Computed values

rock-salt magnesium oxide (100) with a hexagonal titanium(0001) overlayer, fit 2 by r2SCAN+rVV10 with HSE06 band edges (remark: this method failed a lab check: a barrier's change between two metals on one substrate) -> n-type SBH 1.88 eV, p-type SBH 4.81 eV
tetragonal tin dioxide (110) with a cubic Ta<sub>3</sub>Al<sub>2</sub>C(110) overlayer by r2SCAN+rVV10 with HSE06 band edges (remark: this method failed a lab check: a barrier's change between two metals on one substrate) -> n-type SBH -0.213 eV, p-type SBH 3.07 eV
orthorhombic calcium metaborate (101) with a bcc tantalum(110) overlayer by r2SCAN+rVV10 with HSE06 band edges (remark: this method failed a lab check: a barrier's change between two metals on one substrate) -> n-type SBH 2.25 eV, p-type SBH 4.97 eV
tetragonal tin(IV) fluoride (001) with a hexagonal tantalum disilicide (0001) overlayer by r2SCAN+rVV10 with HSE06 band edges (remark: this method failed a lab check: a barrier's change between two metals on one substrate) -> n-type SBH 0.135 eV, p-type SBH 5.41 eV
MoSi<sub>2</sub>N<sub>4</sub> monolayer contacted by nickel ditelluride by r2SCAN+rVV10 with HSE06 band edges (remark: this method failed a lab check: a barrier's change between two contacts, against spectra) -> n-type SBH 0.958 eV, p-type SBH 1.42 eV
Cmcm NiB(010) on Fm-3m MgO(100) by r2SCAN+rVV10 with HSE06 band edges (remark: this method failed a lab check: a barrier's change between two metals on one substrate) -> n-type SBH 3.19 eV, p-type SBH 3.51 eV
hexagonal gallium nitride (10-10) with a C15 PrMg<sub>2</sub>(111) overlayer by r2SCAN+rVV10 with HSE06 band edges (remark: this method failed a lab check: a barrier's change between two metals on one substrate; 4f levels left out) -> n-type SBH 0.622 eV, p-type SBH 2.58 eV
Fm-3m Cu(111) on Fd-3m Ge(111), fit 2 by r2SCAN+rVV10 with HSE06 band edges (remark: this method failed a lab check: a barrier's change between two metals on one substrate) -> n-type SBH 0.740 eV, p-type SBH -0.0694 eV [lab value: Cu on Ge: Schottky barrier for electrons = 0.5 eV (n-type, capacitance-voltage)]
film of a-Ba<sub>0.5</sub>Ti<sub>0.5</sub>O<sub>0.91</sub>N<sub>0.39</sub> on 4H-SiC by r2SCAN with hybrid band edges (remark: a learned potential made the glass; this method failed a lab check: barrier for electrons) -> conduction band offset (insulator relative to the semiconductor) 0.349 eV
cubic calcium selenide (100) with an orthorhombic dicobalt silicide (001) overlayer by r2SCAN+rVV10 with HSE06 band edges (remark: this method failed a lab check: a barrier's change between two metals on one substrate) -> n-type SBH 0.849 eV, p-type SBH 2.00 eV
Fm-3m Au(111) on Fd-3m C(110), fit 2 by r2SCAN+rVV10 with HSE06 band edges (remark: this method failed a lab check: a barrier's change between two metals on one substrate) -> n-type SBH 3.76 eV, p-type SBH 1.54 eV [lab value: Au on C (diamond): Schottky barrier for holes = 1.71 eV (300 K)]
Er<sub>3</sub>Si<sub>5</sub>/cadmium selenide (0001) contact by r2SCAN with HSE06 band edges (remark: this method failed a lab check: a barrier's change between two contacts on one III–V crystal; this method failed a lab check: a barrier's change between two nitrides or other such compounds on Si or Ge; 4f levels left out) -> n-type SBH 0.207 eV, p-type SBH 1.21 eV
cubic barium selenide (100) with a hexagonal tungsten mononitride (10-10) overlayer by r2SCAN+rVV10 with HSE06 band edges (remark: this method failed a lab check: a barrier's change between two metals on one substrate) -> n-type SBH 1.66 eV, p-type SBH 1.01 eV
rutile-structured tin dioxide (100)/copper(001) interface by r2SCAN+rVV10 with HSE06 band edges -> n-type SBH -0.615 eV [lab value: Cu on SnO2: Schottky barrier for electrons = 0.47 eV (298 K, photoresponse)]
WSi<sub>2</sub>N<sub>4</sub> monolayer contacted by zirconium nitride (100) by r2SCAN+rVV10 with HSE06 band edges (remark: this method failed a lab check: a barrier's change between two contacts, against spectra) -> n-type SBH 0.00792 eV, p-type SBH 2.69 eV
monoclinic arsenic telluride (001) with a rutile iridium oxide (110) overlayer by r2SCAN+rVV10 with HSE06 band edges (remark: this method failed a lab check: a barrier's change between two metals on one substrate) -> n-type SBH -0.0182 eV, p-type SBH 0.683 eV
cubic beryllium sulfide (110) with a hexagonal palladium silicide (10-10) overlayer by r2SCAN+rVV10 with HSE06 band edges (remark: this method failed a lab check: a barrier's change between two metals on one substrate) -> n-type SBH 1.87 eV, p-type SBH 2.21 eV
monolayer MoTe2 on Ni(100) by r2SCAN+rVV10 with HSE06 band edges (remark: this method failed a lab check: a barrier's change between two contacts, against spectra) -> n-type SBH 0.688 eV, p-type SBH 0.688 eV
molybdenum mononitride/beryllium telluride (001) contact by r2SCAN with HSE06 band edges (remark: this method failed a lab check: a barrier's change between two contacts on one III–V crystal; this method failed a lab check: a barrier's change between two nitrides or other such compounds on Si or Ge) -> n-type SBH 2.08 eV, p-type SBH 0.328 eV
P6/mmm YCu5(10-10) on F-43m ZnS(110) by r2SCAN+rVV10 with HSE06 band edges (remark: this method failed a lab check: a barrier's change between two metals on one substrate) -> n-type SBH 1.02 eV, p-type SBH 2.39 eV
nickel monosilicide/boron phosphide (001) contact by r2SCAN with HSE06 band edges (remark: this method failed a lab check: a barrier's change between two contacts on one III–V crystal; this method failed a lab check: a barrier's change between two nitrides or other such compounds on Si or Ge) -> n-type SBH 1.36 eV, p-type SBH 0.583 eV
iridium/aluminum arsenide (110) contact by r2SCAN with HSE06 band edges (remark: this method failed a lab check: a barrier's change between two contacts on one III–V crystal; this method failed a lab check: a barrier's change between two nitrides or other such compounds on Si or Ge) -> n-type SBH 1.00 eV, p-type SBH 0.991 eV
monoclinic AsS<sub>2</sub>(100) with a body-centered tetragonal indium(001) overlayer by r2SCAN+rVV10 with HSE06 band edges (remark: this method failed a lab check: a barrier's change between two metals on one substrate) -> n-type SBH 0.483 eV, p-type SBH 1.57 eV
Fm-3m Al(111) on P42/mnm SnO2(101) by r2SCAN+rVV10 with HSE06 band edges (remark: this method failed a lab check: a barrier's change between two metals on one substrate) -> n-type SBH -0.153 eV, p-type SBH 3.01 eV